Simulation summary

At the r2SCAN level, tetragonal ScAsO$_4$ (scandium orthoarsenate) (No. 88) shows an E$_f$ of -2.46 eV per atom.
According to r2SCAN, orthorhombic BiLa$_3$O$_7$ (No. 63) has an E$_f$ of -2.93 eV per atom.
According to r2SCAN, orthorhombic IrNiZr (No. 74) has an E$_f$ of -0.67 eV per atom.
At the r²SCAN+rVV10 level, rhombohedral La$_2$Th$_3$ (No. 166) shows an E$_f$ of 0.01 eV per atom.
According to r2SCAN, monoclinic Pd$_3$Sn$_4$ (No. 12) has an E$_f$ of -0.42 eV per atom.
According to r2SCAN, V5Mn4Ru (P4/mmm) (no spin) has an E$_f$ of -0.18 eV per atom.
At the HSE06 level, Sr2PbO4-type dicadmium stannate shows an E$_f$ of -1.35 eV per atom.
At the r2SCAN level, PbOsO3 (Fd-3m) shows an E$_f$ of -1.13 eV per atom.
According to HSE06+D3, rhombohedral lanthanum tungsten nitride has an E$_f$ of -1.13 eV per atom.
At the HSE06 level, tetragonal CuFSrTe (No. 129) shows an E$_f$ of -2.10 eV per atom.
At the r2SCAN level, rhombohedral Cd$_4$HgTe$_5$ (No. 160) shows an E$_f$ of -0.49 eV per atom.
At the r2SCAN level, monoclinic Nd$_5$O$_{12}$V$_2$ (No. 12) shows an E$_f$ of -3.37 eV per atom.
At the HSEsol level, InTeS (P21/c) shows an E$_f$ of -0.45 eV per atom.
According to r²SCAN+rVV10, monoclinic Ba$_2$SnTe$_3$ (No. 12) has an E$_f$ of -1.44 eV per atom.
According to LDA, monoclinic Hf$_2$OZr (No. 9) has an E$_f$ of -1.57 eV per atom.
At the HSE06+D3 level, trigonal Bi$_4$MgTe$_7$ (No. 164) shows an E$_f$ of -0.38 eV per atom.
According to r²SCAN+rVV10, orthorhombic BiS$_6$Sb$_3$ (No. 31) has an E$_f$ of -0.35 eV per atom.
According to r2SCAN, orthorhombic CaO$_6$SnTi$_2$ (No. 38) has an E$_f$ of -2.97 eV per atom.
According to r2SCAN, orthorhombic B$_4$Ta$_3$ (No. 71) has an E$_f$ of -0.83 eV per atom.
At the r²SCAN+rVV10 level, NbSeS (P-3m1) shows an E$_f$ of -1.12 eV per atom.
According to HSE06+D3, tetragonal AlCu$_2$GaTe$_4$ (No. 82) has an E$_f$ of -0.38 eV per atom.
According to r2SCAN, triclinic Ga$_2$O$_8$Si$_3$ (No. 2) (ISPIN = 1) has an E$_f$ of -2.54 eV per atom.
According to r²SCAN+rVV10, orthorhombic KLi$_2$P (No. 59) has an E$_f$ of -0.66 eV per atom.
According to r2SCAN, monoclinic O$_8$SnTi$_3$ (No. 10) has an E$_f$ of -2.94 eV per atom.
According to r²SCAN+rVV10, TlAgHgSe3 (Cm) has an E$_f$ of -0.21 eV per atom.
According to HSE06, MgAl10GeN12 (P-42m) has an E$_f$ of -1.32 eV per atom.
At the r²SCAN+rVV10 level, cubic Cd$_3$Te$_4$Zn (No. 215) shows an E$_f$ of -0.51 eV per atom.
At the r²SCAN+rVV10 level, tetragonal Ga$_4$SbSe$_3$ (No. 139) shows an E$_f$ of -0.33 eV per atom.
According to r2SCAN, SrTeO4 (Pbcn) has an E$_f$ of -1.99 eV per atom.
According to vdW-DF-cx, hexagonal Ca$_3$Li$_4$ (No. 187) has an E$_f$ of 0.07 eV per atom.
According to r²SCAN+rVV10, C6O2N4F6 (P21/c) has an E$_f$ of -0.75 eV per atom.
Experiment gives NaNO3 (R-3c) a formation enthalpy of -467.9 kJ/mol (298 K). According to r2SCAN, nitratine (nitrate of soda) has an E$_f$ of -1.00 eV per atom.